{"compound": "Sr2La4Sn3O2", "space_group": "I4/mmm", "system": "(101) slab, film 14.5 angstroms in thickness", "method": "GGA-PBEsol", "electron work function [eV]": 2.57}
{"compound": "NaSr3Be3B3O9F4", "space_group": "R3m", "system": "neutral boron vacancy, 46-site supercell, all Δμ = 0 relative to the elemental phases", "method": "r2SCAN+D4", "remark": "doubtful: it includes the strain energy of another functional's geometry", "defect formation energy [eV]": 11.09}
{"compound": "Mg8ScPt6", "space_group": "R-3", "method": "optB88-vdW", "remark": "doubtful: it includes the strain energy of another functional's geometry", "formation enthalpy [eV per atom]": -0.82}
{"compound": "Zr2Ti2CrN5", "space_group": "I4mm", "method": "PET-OMat-S (machine-learned potential)", "remark": "not the ground state", "modulus of rigidity (Hill average) [GPa]": 127.6, "E_Hill [GPa]": 322.8, "elastic stiffness constant C11 [GPa]": 407.6, "elastic stiffness constant C12 [GPa]": 160.8, "elastic stiffness constant C13 [GPa]": 118.8, "elastic stiffness constant C33 [GPa]": 442.4}
{"compound": "Ga6AlP2As5", "space_group": "Cm", "system": "Ge substituting for Ga (site 6 of 6), 1 in 12", "method": "r²SCAN", "calculated max. energy gap near EF [eV]": 1.069, "calculated gap between the highest occupied and lowest unoccupied levels [eV]": 0.000}
{"compound": "wurtzite GaP", "space_group": "P63mc", "system": "Br substituting for P, 1 in 18", "method": "DFT-LDA", "remark": "doubtful: it includes the strain energy of another functional's geometry", "substitution energy [eV]": 1.78}
{"compound": "Na2ScCrO4", "space_group": "P2/m", "system": "tin on the chromium site, on 1 of 4 sublattice sites", "method": "r2SCAN+rVV10", "total magnetic moment per cell [μB]": 8, "largest atomic spin magnetic moment [μB]": 2.596}
{"compound": "ordered GaP0.8Sb0.2", "space_group": "I-4", "system": "(100) slab, film 8.8 angstroms in thickness", "method": "HSE12s+SOC", "EA [eV]": 3.47}
{"compound": "MgLa3Al2", "space_group": "P4/mmm", "system": "(110) slab, film 10.6 angstroms in thickness", "method": "r²SCAN", "electron work function [eV]": 2.83}
{"compound": "CoAu3Cu2Sn6", "space_group": "C2/m", "system": "(100) surface, 13.0 Å film", "method": "r²SCAN", "calculated bandgap [eV]": 0.00}
{"compound": "MgAlSbTe", "space_group": "Cm", "method": "PET-OMat-S+D3(BJ) (machine-learned potential)", "K0 [GPa]": 44}
{"compound": "IrCo5Ni", "space_group": "I4mm", "system": "(100) slab, film 5.1 angstroms in thickness", "method": "GGA-PBEsol", "average nearest-neighbor distance [Å]": 2.365}
{"compound": "Mg4NbPd5", "space_group": "P4/mmm", "system": "(101) surface, 8.7 Å film", "method": "GGA-PBEsol", "calculated bandgap [eV]": 0.00}
{"compound": "ScZnRhO4", "space_group": "Imma", "method": "r2SCAN+rVV10", "calculated max. energy gap near EF [eV]": 1.142, "calculated gap between the highest occupied and lowest unoccupied levels [eV]": 1.142}
{"compound": "MgRuNiGa", "space_group": "F-43m", "method": "r2SCAN+rVV10", "density of states within about 0.2 eV of the Fermi energy [states/eV per atom]": 0.371, "⟨vF⟩ [10⁵ m/s]": 6.015}
{"compound": "Y2CuGeBi", "space_group": "P6_3/mmc", "system": "neutral copper vacancy, calculated in a cell of 30 atoms", "method": "HSE", "density of states within about 0.4 eV of the Fermi energy [states/eV per atom]": 0.142}
{"compound": "Ni3In2", "space_group": "P6_3/mmc", "system": "(10-11) slab, film 8.5 angstroms in thickness", "method": "HSE", "remark": "doubtful: it includes the strain energy of another functional's geometry", "γ_surf [J/m2]": 1.30}
{"compound": "RhPtCuAl", "space_group": "F-43m", "system": "Ga substituting for Pt, 1 in 8", "method": "GGA-PBEsol", "density of states within about 0.4 eV of the Fermi energy [states/eV per atom]": 0.309}
{"compound": "Mg5In2Ga", "space_group": "I4/mmm", "system": "(100) slab, film 4.5 angstroms in thickness", "method": "HSE", "electron work function [eV]": 3.79}
{"compound": "Co6Cu", "space_group": "C2/m", "system": "(001) slab, film 22.0 angstroms in thickness", "method": "HSE", "net magnetization [μ_B/atom]": 1.66}
{"compound": "Pb2GeO4", "space_group": "Pmc2_1", "method": "r²SCAN", "formation enthalpy [eV per atom]": -1.19}
{"compound": "Fe16Al15Pt", "space_group": "Fm-3m", "method": "r²SCAN", "density of states within about 0.4 eV of the Fermi energy [states/eV per atom]": 1.141, "DOS spin polarization near EF [%]": -60.37, "largest atomic spin magnetic moment [μB]": 2.083}
{"compound": "In6AlN7", "space_group": "R3m", "system": "germanium on the nitrogen site (site 5 of 7), 3.57% Ge substitution", "method": "r²SCAN", "a-axis lattice constant [Å]": 3.484, "c-axis length [Å]": 60.71, "average distance from the impurity site to the 4 nearest atoms [Å]": 2.469, "volume change per atom [%]": 2.301}
{"compound": "ZnInAl10", "space_group": "C2/m", "method": "MACE-MPA-0 (machine-learned potential)", "K0 [GPa]": 76}
{"compound": "GeBi2Te4", "space_group": "R-3m", "lab value": "band gap = 0.2 eV (0 K)", "method": "DFT-LDA", "calculated max. energy gap near EF [eV]": 0.370, "calculated gap between the highest occupied and lowest unoccupied levels [eV]": 0.370}
{"compound": "ZrSe5", "space_group": "Cmcm", "method": "vdW-DF2", "K0 [GPa]": 23}
{"compound": "YInV2O8", "space_group": "I-4m2", "system": "(100) slab, film 10.5 angstroms in thickness", "method": "GGA-PBEsol", "valence band maximum below the vacuum level [eV]": 7.37}
{"compound": "Sr2Rh5Ge4", "space_group": "Fmmm", "method": "GGA-PBEsol", "density of states within about 0.4 eV of the Fermi energy [states/eV per atom]": 0.389}
{"compound": "Mg2C3", "space_group": "C2/m", "system": "(100) surface, 18.6 Å film", "method": "DFT-LDA", "valence band maximum below the vacuum level [eV]": 4.30}
{"compound": "Cu3VSSe3", "space_group": "R3m", "method": "DFT-LDA", "remark": "doubtful: it includes the strain energy of another functional's geometry", "formation enthalpy [eV per atom]": -0.48}
{"compound": "Pb2SnS2Te", "space_group": "P-3m1", "system": "(11-20) slab, film 6.4 angstroms in thickness", "method": "SG4", "electron work function [eV]": 3.86}
{"compound": "Nb3SnS6", "space_group": "P6_322", "system": "neutral sulfur antisite on the tin site, 40-site supercell, all Δμ = 0 relative to the elemental phases", "method": "r2SCAN+D3(BJ)", "defect formation energy [eV]": 2.29}